Compound & Method & Remark & Hf-C separation at the saddle point for the dissociating bond [Å] & q$_{Bader}$(ads) at the TS [e] & Zero-point vibrational energy correction to the forward reaction barrier [eV] \\
\hline
reaction Hf(cyclo[CCHCHCHCH])Cl3* → HfCl3* + cyclo[CCHCHCHCH]* on Si-terminated HfSi(210) (axes b < c < a) & rev-vdW-DF2 & the saddle has no imaginary mode on a rigid slab & 3.92 & -1.64 & 0.01 \\